low-density non-crystalline InGaZnO₄ (mass density 5.24 g/cm³), O atom (neighbours Ga at 1.84 Å (which has 4 O), Ga at 1.89 Å (3 O), Zn at 1.99 Å (4 O); 2.87 Å from the defect) at an O vacancy (charge +1; the missing O was bonded to 2 Ga and 1 Zn; nearest metals Ga at 1.7 Å, Ga at 1.8 Å, Zn at 3.3 Å, Ga at 3.9 Å and In at 3.9 Å) | LAK on r²SCAN geometries (remark: a learned potential made the glass; this form is never the stable one in HSE06) | local s spin magnetization inside the PAW sphere 0.008 electrons | np↑ − np↓ within the atomic PAW sphere 0.044 electrons